Computed values

r²SCAN gives Pd3LaSe4 in Pm-3n, cubic a states at the Fermi level per eV per atom of its element (La 5d) of 0.021, a states at the Fermi level per eV per atom of its element (La 4f) of 0.066, a states at the Fermi level per eV per atom of its element (Pd 4d) of 0.49 and a states at the Fermi level per eV per atom of its element (Se 4p) of 0.32.
r²SCAN predicts that In3IrSr in P21/m, monoclinic has a states at the Fermi level per eV per atom of its element (Sr 4d) of 0.41, a states at the Fermi level per eV per atom of its element (Ir 5d) of 0.46, a states at the Fermi level per eV per atom of its element (In 5s) of 0.053 and a states at the Fermi level per eV per atom of its element (In 5p) of 0.34.
r²SCAN predicts that AuAg5Pd6 in Cmmm, orthorhombic has a states at the Fermi level per eV per atom of its element (Pd 4d) of 0.48, a states at the Fermi level per eV per atom of its element (Ag 4d) of 0.059 and a states at the Fermi level per eV per atom of its element (Au 5d) of 0.11.
r²SCAN gives Y3Fe2Ge7 in Cmmm a states at the Fermi level per eV per atom of its element (Y 4d) of 0.46, a states at the Fermi level per eV per atom of its element (Fe 3d) of 1.01, a states at the Fermi level per eV per atom of its element (Ge 4s) of 0.055 and a states at the Fermi level per eV per atom of its element (Ge 4p) of 0.25.
r²SCAN predicts that Ir2Mg2SrB in P4/mmm, tetragonal has a states at the Fermi level per eV per atom of its element (Sr 4d) of 1.13, a states at the Fermi level per eV per atom of its element (Ir 5d) of 0.22 and a states at the Fermi level per eV per atom of its element (B 2p) of 0.17.
r²SCAN gives Ir2GdB2 in Fddd, orthorhombic a states at the Fermi level per eV per atom of its element (Gd 5d) of 0.88, a states at the Fermi level per eV per atom of its element (Gd 4f) of 0.046, a states at the Fermi level per eV per atom of its element (Ir 5d) of 0.31 and a states at the Fermi level per eV per atom of its element (B 2p) of 0.21.
r²SCAN predicts that Pd8Ge in I4/mmm has a states at the Fermi level per eV per atom of its element (Pd 4d) of 1.18, a states at the Fermi level per eV per atom of its element (Ge 4s) of 0.21 and a states at the Fermi level per eV per atom of its element (Ge 4p) of 0.20.
r²SCAN gives InMg4Sr2Ge3 in P-4m2, tetragonal a states at the Fermi level per eV per atom of its element (Sr 4d) of 0.18, a states at the Fermi level per eV per atom of its element (In 5s) of 0.10, a states at the Fermi level per eV per atom of its element (In 5p) of 0.41, a states at the Fermi level per eV per atom of its element (Ge 4s) of 0.021 and a states at the Fermi level per eV per atom of its element (Ge 4p) of 0.39.